## monoclinic In2Al2N3P in Cm, #8, neutral Al_P center, 32-atom cell, from the pure elements
PET-MAD-S 1.6 (machine-learned potential) results
defect formation enthalpy ΔHf: 4.9 eV

## rhombohedral GaBSb2 in R3m, #160, (11-20) face, 8.1 Å film
MACE-MPA-0 (machine-learned potential) results
surface energy: 0.3 J/m2

## tetragonal Na2CdSnS4 in I-42m, #121, (001) face, 9.9 Å film
DFT-PBEsol results
computed smallest valence-to-conduction band gap at the same k-point: 0.425 eV

## PbGeC2 in P3m1, neutral C-on-Ge antisite (site 2 of 2), 32-atom cell, from the pure elements
DFT-PBEsol results
defect formation enthalpy ΔHf: 3.3 eV